Computed values

crystal; symmetry; case; theory; result
InB4P3As2; I-4m2; -; HSE06; volume per atom 15 Å^3/atom
Sc2InGaN4; R3m, rhombohedral; -; r2SCAN; volume per atom 11 Å^3/atom
NbNi5; F-43m, cubic; 4 GPa; OFR2; volume per atom 11 Å^3/atom
Sc3Ni2Ga; P4/mmm, tetragonal; -; PBEsol; bulk elastic modulus 106 GPa